DFT results

Formula, Space group, Theory, Cell volume per atom [Å³/atom]
WMoBi4O12, Cm, DFT-r2SCAN, 13.8
Cu2NiSr, R-3m, PET-OMat-S (machine-learned potential), 19.5
CaAl2Po4, I422, PET-MAD-S 1.6 (machine-learned potential), 34.5
AgScCaSrTe4, P2/m, TPSS, 30.7